DFT results

Al8Fe4Y in I4/mmm, transition: Curie
functional: r²SCAN linear response
Curie-Weiss temperature by linear response: 725 K
lab value: Curie-Weiss temperature -16 K (ThMn12 type)

MnPt5 in Cmmm, transition: Curie
functional: r²SCAN linear response
Curie-Weiss temperature by linear response: 222 K